First-principles data

Compound	Functional	γ_int [J/m^2]
IrSn/Si (001) Schottky junction	r2SCAN	-0.17
TiZn3/ZnO (10-10) Schottky junction	r2SCAN	-0.11